{"formula": "gaseous HfMe2", "case": "name: dimethylhafnium", "xc": "ωB97X-D3(BJ)", "Hirshfeld charge on the Hf atom [e]": 0.44, "Hirshfeld charge on each methyl ligand [e]": -0.22}